La4PtBr5 [P-1] by r²SCAN+rVV10 shifted to the HSE06 gap → calculated onset energy in excess of the band gap E_g 0.03 eV, absorption threshold for vertical transitions at α = 10 μm⁻¹ 0.49 eV, direct-transition absorption coefficient α(589 nm) 31 per μm, maximum theoretical PV efficiency for a 0.5-micrometer-thick absorber (direct absorption only) 9.5 %
In2VCl2F2 [C2/m] by r²SCAN+U+rVV10 shifted to the HSE06 gap → calculated onset energy in excess of the band gap E_g 0.10 eV, absorption threshold for vertical transitions at α = 10 μm⁻¹ 3.23 eV, direct-transition absorption coefficient α(589 nm) 2.1 per μm, maximum theoretical PV efficiency for a 0.5-micrometer-thick absorber (direct absorption only) 18.9 %
Tl2HgSnS4 [I-42m] by r²SCAN+rVV10 shifted to the HSE06 gap → calculated onset energy in excess of the band gap E_g 0.86 eV, absorption threshold for vertical transitions at α = 10 μm⁻¹ 2.73 eV, direct-transition absorption coefficient α(589 nm) 0.11 per μm, maximum theoretical PV efficiency for a 0.5-micrometer-thick absorber (direct absorption only) 9.8 %
Gd6CrSi2S14 [P1] by r²SCAN shifted to the HSE06 gap → calculated onset energy in excess of the band gap E_g 0.05 eV, absorption threshold for vertical transitions at α = 10 μm⁻¹ 3.91 eV, direct-transition absorption coefficient α(589 nm) 9.0 per μm, maximum theoretical PV efficiency for a 0.5-micrometer-thick absorber (direct absorption only) 23.1 %
C18H13NO2 [P-1] by r²SCAN+rVV10 shifted to the HSE06 gap → calculated onset energy in excess of the band gap E_g 0.05 eV, absorption threshold for vertical transitions at α = 10 μm⁻¹ 2.45 eV, direct-transition absorption coefficient α(589 nm) 0.00 per μm, maximum theoretical PV efficiency for a 0.5-micrometer-thick absorber (direct absorption only) 13.6 %
LiAu2Br5 [P1] by r²SCAN+rVV10 shifted to the HSE06 gap → calculated onset energy in excess of the band gap E_g 0.00 eV, absorption threshold for vertical transitions at α = 10 μm⁻¹ 1.33 eV, direct-transition absorption coefficient α(589 nm) 27 per μm, maximum theoretical PV efficiency for a 0.5-micrometer-thick absorber (direct absorption only) 33.1 %
RbK2GaAs2 [Ibam] by r²SCAN+rVV10 shifted to the HSE06 gap → calculated onset energy in excess of the band gap E_g 0.21 eV, absorption threshold for vertical transitions at α = 10 μm⁻¹ 2.06 eV, direct-transition absorption coefficient α(589 nm) 14 per μm, maximum theoretical PV efficiency for a 0.5-micrometer-thick absorber (direct absorption only) 26.6 %
CeV2O6(IO3) [Pbcm] by r²SCAN shifted to the HSE06 gap → calculated onset energy in excess of the band gap E_g 0.00 eV, absorption threshold for vertical transitions at α = 10 μm⁻¹ 1.76 eV, direct-transition absorption coefficient α(589 nm) 12 per μm, maximum theoretical PV efficiency for a 0.5-micrometer-thick absorber (direct absorption only) 25.7 %
BaY2PdSe4 [Cmcm] by r²SCAN+rVV10 shifted to the HSE06 gap → calculated onset energy in excess of the band gap E_g 0.37 eV, absorption threshold for vertical transitions at α = 10 μm⁻¹ 2.93 eV, direct-transition absorption coefficient α(589 nm) 5.4 per μm, maximum theoretical PV efficiency for a 0.5-micrometer-thick absorber (direct absorption only) 23.2 %
Ag2AuInBr6 [R3] by r²SCAN+rVV10 shifted to the HSE06 gap → calculated onset energy in excess of the band gap E_g 0.29 eV, absorption threshold for vertical transitions at α = 10 μm⁻¹ 3.45 eV, direct-transition absorption coefficient α(589 nm) 0.00 per μm, maximum theoretical PV efficiency for a 0.5-micrometer-thick absorber (direct absorption only) 13.0 %
CuHgSI [Pna21] by r²SCAN+rVV10 shifted to the HSE06 gap → calculated onset energy in excess of the band gap E_g 0.07 eV, absorption threshold for vertical transitions at α = 10 μm⁻¹ 2.66 eV, direct-transition absorption coefficient α(589 nm) 3.5 per μm, maximum theoretical PV efficiency for a 0.5-micrometer-thick absorber (direct absorption only) 24.8 %
Ag2FeGeSe4 [Pmn21] by r²SCAN shifted to the HSE06 gap → calculated onset energy in excess of the band gap E_g 0.10 eV, absorption threshold for vertical transitions at α = 10 μm⁻¹ 1.67 eV, direct-transition absorption coefficient α(589 nm) 14 per μm, maximum theoretical PV efficiency for a 0.5-micrometer-thick absorber (direct absorption only) 30.5 %
CsRbAu2ZrTe4 [P2] by r²SCAN+rVV10 shifted to the HSE06 gap → calculated onset energy in excess of the band gap E_g 0.33 eV, absorption threshold for vertical transitions at α = 10 μm⁻¹ 2.39 eV, direct-transition absorption coefficient α(589 nm) 0.00 per μm, maximum theoretical PV efficiency for a 0.5-micrometer-thick absorber (direct absorption only) 16.1 %
SbOSe [C2] by r²SCAN+rVV10 shifted to the HSE06 gap → calculated onset energy in excess of the band gap E_g 0.55 eV, absorption threshold for vertical transitions at α = 10 μm⁻¹ 2.33 eV, direct-transition absorption coefficient α(589 nm) 5.8 per μm, maximum theoretical PV efficiency for a 0.5-micrometer-thick absorber (direct absorption only) 14.8 %
La2PtO4 [Cmce] by r²SCAN shifted to the HSE06 gap → calculated onset energy in excess of the band gap E_g 0.70 eV, absorption threshold for vertical transitions at α = 10 μm⁻¹ 2.68 eV, direct-transition absorption coefficient α(589 nm) 0.014 per μm, maximum theoretical PV efficiency for a 0.5-micrometer-thick absorber (direct absorption only) 7.3 %
Fr4CrTe4 [I-42m] by r²SCAN+rVV10 shifted to the HSE06 gap → calculated onset energy in excess of the band gap E_g 0.05 eV, absorption threshold for vertical transitions at α = 10 μm⁻¹ 1.38 eV, direct-transition absorption coefficient α(589 nm) 0.00 per μm, maximum theoretical PV efficiency for a 0.5-micrometer-thick absorber (direct absorption only) 25.9 %
BaBS3 [P1] by r²SCAN+rVV10 shifted to the HSE06 gap → calculated onset energy in excess of the band gap E_g 0.10 eV, absorption threshold for vertical transitions at α = 10 μm⁻¹ 3.42 eV, direct-transition absorption coefficient α(589 nm) 0.00 per μm, maximum theoretical PV efficiency for a 0.5-micrometer-thick absorber (direct absorption only) 9.8 %
MoF4 [P42/mnm] by r²SCAN+U+rVV10 shifted to the HSE06 gap → calculated onset energy in excess of the band gap E_g 1.85 eV, absorption threshold for vertical transitions at α = 10 μm⁻¹ 4.58 eV, direct-transition absorption coefficient α(589 nm) 0.00 per μm, maximum theoretical PV efficiency for a 0.5-micrometer-thick absorber (direct absorption only) 0.5 %
MnFeCrO4 [P4122] by r²SCAN+U shifted to the HSE06 gap → calculated onset energy in excess of the band gap E_g 0.03 eV, absorption threshold for vertical transitions at α = 10 μm⁻¹ 2.85 eV, direct-transition absorption coefficient α(589 nm) 0.00 per μm, maximum theoretical PV efficiency for a 0.5-micrometer-thick absorber (direct absorption only) 8.7 %
Zn2V3O8 [P63mc] by r²SCAN+U shifted to the HSE06 gap → calculated onset energy in excess of the band gap E_g 0.01 eV, absorption threshold for vertical transitions at α = 10 μm⁻¹ 2.47 eV, direct-transition absorption coefficient α(589 nm) 0.00 per μm, maximum theoretical PV efficiency for a 0.5-micrometer-thick absorber (direct absorption only) 14.3 %
Ac2CuO4 [I4/mmm] by r²SCAN shifted to the HSE06 gap → calculated onset energy in excess of the band gap E_g 0.41 eV, absorption threshold for vertical transitions at α = 10 μm⁻¹ 2.75 eV, direct-transition absorption coefficient α(589 nm) 0.00 per μm, maximum theoretical PV efficiency for a 0.5-micrometer-thick absorber (direct absorption only) 14.8 %
RbLiPu2Se4 [Cmcm] by r²SCAN+rVV10 shifted to the HSE06 gap → calculated onset energy in excess of the band gap E_g 0.00 eV, absorption threshold for vertical transitions at α = 10 μm⁻¹ 1.85 eV, direct-transition absorption coefficient α(589 nm) 5.0 per μm, maximum theoretical PV efficiency for a 0.5-micrometer-thick absorber (direct absorption only) 27.9 %
HgNpSnBr6 [P312] by r²SCAN+rVV10 shifted to the HSE06 gap → calculated onset energy in excess of the band gap E_g 0.10 eV, absorption threshold for vertical transitions at α = 10 μm⁻¹ 1.39 eV, direct-transition absorption coefficient α(589 nm) 6.5 per μm, maximum theoretical PV efficiency for a 0.5-micrometer-thick absorber (direct absorption only) 24.1 %
LiUI4Br2 [C2/m] by r²SCAN+rVV10 shifted to the HSE06 gap → calculated onset energy in excess of the band gap E_g 0.11 eV, absorption threshold for vertical transitions at α = 10 μm⁻¹ 2.42 eV, direct-transition absorption coefficient α(589 nm) 3.8 per μm, maximum theoretical PV efficiency for a 0.5-micrometer-thick absorber (direct absorption only) 20.7 %